Simulation summary

## GaIn3As2Sb2 (space group #8), biaxial ε∥ = +1.2%, (010) plane
DFT (r2SCAN) results
lattice constant a: 14.77 Å
lattice constant b: 4.369 Å
lattice constant c: 7.738 Å
density: 5.455 g/cm³
mean distance to the nearest neighbour: 2.621 Å
shortest distance from In to its first shell of neighbours: 2.654 Å

## Ag3Na3Li2Se4 (space group #8)
RPBE results
remark: doubtful: it includes the strain energy of another functional's geometry
formation energy: -0.68 eV/atom

## CdCu2GeO4 (space group #107), in the Cu2CdSnO4 lattice
DFT-PBEsol results
density of states within about 0.2 eV of the Fermi level: 0.384 states/eV per atom

## Hf2CSi (space group #44)
DFT (r2SCAN) results
formation energy: -0.34 eV/atom

## C15 Al2Sc (space group #227)
DFT-PBEsol results
density: 3.082 g/cm³
mean distance to the nearest neighbour: 2.814 Å
lattice constant a: 7.527 Å
mean distance from the Sc site to its 16 nearest neighbours: 3.155 Å
experiment: density = 3.017 g/cm³ (X-ray density), a = 7.579 Å (MgCu2 type)

## Zr3HfO8 (space group #111), biaxial ε∥ = +1%, (001) plane
DFT (LDA) results
calculated band gap: 3.85 eV

## Ta2HfC3 (space group #71), biaxial ε∥ = -1.5%, (001) plane
PW91 results
volume: 11.4 Å³/atom

## ZnCdH2F2 (space group #65)
PBE+D3(BJ) results
calculated band gap: 0.98 eV

## NbNa3O8 (space group #121)
HSE06@PBE results
calculated band gap: 5.07 eV

## TaTi2VSi4 (space group Pmm2), at 8 GPa
DFT-PBEsol results
volume: 13.6 Å³/atom

## ZrCu2MgO4 (space group #187)
AM05 results
remark: doubtful: it includes the strain energy of another functional's geometry
formation energy: -1.70 eV/atom

## SnSi4C5 (space group #156)
DFT-PBE results
hole mass (harmonic mean over directions): 0.607 m_e
shear modulus (Hill average): 150.8 GPa
Young's modulus (Hill average): 356.9 GPa
elastic constant C11: 409.0 GPa
elastic constant C12: 89.81 GPa